Computed values

1. MgO [Fm-3m], Hg on Mg's site, charge +2, spin 1, about Oh symmetry, nucleus: Mg with 6 O at 2.05 to 2.16 Å, 3.05 Å from the atom with the most spin, mean of 12 alike: PBEsol on HSE06 geometries (remark: the sign means little, as η is near 1) magnesium-25 quadrupole coupling constant eQV_zz/h 2.13 MHz